r²SCAN predicts that an In atom (bonded to 6 O; 3.80 Å from the defect) at an O vacancy with one H 2.4 Å away (charge -1; as H on metal; the missing O was bonded to 1 In and 2 Zn; the metals nearest to the vacant site are Zn at 1.5 Å, Zn at 1.6 Å, In at 2.4 Å, Zn at 2.8 Å and Zn at 2.9 Å) in amorphous indium gallium zinc oxide with an atomic ratio of In:Ga:Zn = 5:1:6 (remark: not checked against measurements; a learned potential made the glass; it may ionize in a larger cell; metals trap two of the electrons, and in HSE06 such forms are almost never as stable as charge +1; without the cell's charged background, about 0.2 eV higher per unit of positive charge; with the core hole its sign may differ) has an In 1s BE shift (initial state only) vs. mean In BE of the defect-free film of -0.35 eV and a ΔEB(In 1s, initial state) with respect to the same site in the defect-free cell of 0.04 eV.

r²SCAN predicts that an In atom (bonded to 5 O; to 4 O without the defect; 3.62 Å from the defect) at interstitial H (charge -1; as H on metal; nearest metals Ga at 1.6 Å, In at 2.3 Å, In at 3.0 Å, Ga at 3.4 Å and In at 3.5 Å) in amorphous In-Ga-O with In:Ga = 3:1 (remark: not checked against measurements; a learned potential made the glass; usually not the lowest form at this charge; includes a lasting rearrangement of the glass; without the cell's charged background, about 0.2 eV higher per unit of positive charge; with the core hole its sign may differ) has an In 1s BE shift (initial state only) vs. mean In BE of the defect-free film of -0.20 eV and a ΔEB(In 1s, initial state) with respect to the same site in the defect-free cell of -0.39 eV.

r²SCAN gives an In atom (neighbours O at 2.07, 2.11, 2.30, 2.30 and 2.55 Å; H at 1.76 Å; nearest metal In at 3.03 Å; 1.76 Å from the defect) at an O vacancy holding one H (charge -1; as H on metal; the missing O was bonded to 2 In and 1 Ga; nearest metals In at 1.6 Å, Ga at 1.8 Å, In at 2.2 Å, In at 3.5 Å and In at 3.5 Å) in amorphous In-Ga-O with In:Ga = 2:1 (remark: not checked against measurements; a learned potential made the glass; it may ionize in a larger cell; metals trap two of the electrons, and in HSE06 such forms are almost never as stable as charge +1; without the cell's charged background, about 0.2 eV higher per unit of positive charge; with the core hole its sign may differ) an In 1s BE shift (initial state only) vs. mean In BE of the defect-free film of 0.20 eV and a ΔEB(In 1s, initial state) with respect to the same site in the defect-free cell of 0.56 eV.

r²SCAN gives an In atom (bonded to 5 O; to 6 O without the defect; 2.43 Å from the defect) at an O vacancy (charge 0; the missing O was bonded to 2 In, 1 Ga and 1 Zn; nearest metals Zn at 1.7 Å, Ga at 1.7 Å, In at 2.4 Å, In at 2.4 Å and Ga at 3.3 Å) in amorphous indium gallium zinc oxide with an atomic ratio of In:Ga:Zn = 4:1:1 (remark: not checked against measurements; a learned potential made the glass; with the core hole its sign may differ) an In 1s BE shift (initial state only) vs. mean In BE of the defect-free film of 0.39 eV and a ΔEB(In 1s, initial state) with respect to the same site in the defect-free cell of 0.27 eV.

r²SCAN gives an In atom (bonded to 5 O; to 6 O without the defect; 2.05 Å from the defect) at an O vacancy (charge 0; the missing O was bonded to 3 In and 1 Zn; nearest metals In at 1.6 Å, Zn at 1.8 Å, In at 2.0 Å, In at 2.9 Å and In at 3.7 Å) in amorphous In-Zn-O with In:Zn = 2:1 (remark: not checked against measurements; a learned potential made the glass; includes a lasting rearrangement of the glass; with the core hole its sign may differ) an In 1s BE shift (initial state only) vs. mean In BE of the defect-free film of 0.15 eV and a ΔEB(In 1s, initial state) with respect to the same site in the defect-free cell of 0.86 eV.

r²SCAN gives an In atom (bonded to 6 O; 2.91 Å from the defect) (the higher in shift of 2 such) at interstitial H (charge +1; as a hydroxyl; nearest metals Ga at 2.4 Å, In at 2.6 Å, Ga at 2.6 Å, In at 2.9 Å and In at 2.9 Å) in amorphous indium gallium zinc oxide with an atomic ratio of In:Ga:Zn = 3:1:1 (remark: not checked against measurements; a learned potential made the glass; without the cell's charged background, about 0.2 eV higher per unit of positive charge; with the core hole its sign may differ) an In 1s BE shift (initial state only) vs. mean In BE of the defect-free film of 0.02 eV and a ΔEB(In 1s, initial state) with respect to the same site in the defect-free cell of 0.06 eV.

r²SCAN gives an In atom (bonded to 5 O; 3.13 Å from the defect) at interstitial H (charge -1; as a hydroxyl; nearest metals In at 2.6 Å, In at 2.6 Å, In at 2.7 Å, In at 2.8 Å and In at 3.1 Å) in amorphous indium gallium zinc oxide with an atomic ratio of In:Ga:Zn = 10:1:1 (remark: not checked against measurements; a learned potential made the glass; it may ionize in a larger cell; metals trap two of the electrons, and in HSE06 such forms are almost never as stable as charge +1; without the cell's charged background, about 0.2 eV higher per unit of positive charge; with the core hole its sign may differ) an In 1s BE shift (initial state only) vs. mean In BE of the defect-free film of 0.35 eV and a ΔEB(In 1s, initial state) with respect to the same site in the defect-free cell of 0.37 eV.

r²SCAN gives an In atom (bonded to 6 O; to 5 O without the defect; 3.82 Å from the defect) at interstitial H (charge -1; as H on metal; nearest metals Ga at 1.8 Å, In at 2.1 Å, In at 2.3 Å, In at 3.0 Å and Ga at 3.3 Å) in amorphous In-Ga-O with In:Ga = 1:1 (remark: not checked against measurements; a learned potential made the glass; usually not the lowest form at this charge; without the cell's charged background, about 0.2 eV higher per unit of positive charge; with the core hole its sign may differ) an In 1s BE shift (initial state only) vs. mean In BE of the defect-free film of 0.14 eV and a ΔEB(In 1s, initial state) with respect to the same site in the defect-free cell of -0.27 eV.